Mo1 O3 (Pnna) by r²SCAN => lattice constant a 5.623 Å, lattice constant b 7.154 Å, lattice constant c 5.454 Å
Ga1 La2 Pt3 Si4 (C222) by r²SCAN => lattice constant a 6.066 Å, lattice constant b 6.070 Å, lattice constant c 9.994 Å
YCo3Cu2 (P6/mmm), Al substituting for Co, 1 in 18 by r²SCAN => lattice constant a 4.864 Å, lattice constant c 4.142 Å, mean distance from the doped site to its 8 nearest neighbours 2.497 Å, change in volume per atom 0.723 %
In1 Si1 Te3 (P-31m) by r2SCAN+rVV10 => lattice constant a 7.085 Å, lattice constant c 7.217 Å